formula; symmetry; system; theory; remark; theoretical E_g (direct) [eV]; observed
InAl2BN4; P3m1, no. 156; -; GGA-PBEsol; -; 1.164; -
ScBN2; Amm2, no. 38; -; r²SCAN; doubtful: the gap is so narrow that the bands may be crossed or inverted; 0.614; -
B3 aluminum antimonide; -; -4.5% biaxial strain in the (001) plane, other dimensions held; B3PW91; -; 3.534; unstrained AlSb (zincblende, F-43m): smallest direct gap = 2.32 eV (77 K, optical)
Ba4ZrSnO8 (barium zirconium tin oxide); C2/m, no. 12; -; LDA; -; 3.567; -
ordered Sc0.125In0.875N; C2/m, no. 12; -; GGA-PBE; -; 0.262; -
ordered InAl0.5Ga0.5O3; R3, no. 146; -; HSE06@PBE; -; 3.787; -
ordered Mg0.25Cd0.25Hg0.5S; Pmm2, no. 25; -; GLLB-SC; -; 1.714; -
cubic perovskite potassium niobate; -; -2.4% uniaxial strain along [111]; GGA-PBEsol; -; 2.023; -
GeSi2O6; C2; +3% shear strain between [010] and [100]; AM05; -; 4.873; -
La2YLuO6 (lanthanum yttrium lutetium oxide); P3m1, no. 156; +1.5% uniaxial strain along [11-20]; GGA-PBE; -; 3.562; -
ordered Mg0.5Cd0.5S; R-3m, no. 166; -; LAK; -; 2.408; -
Mg2ZnO3; P-3m1; +2% biaxial strain in the (0001) plane; PBE0@PBE; -; 4.878; -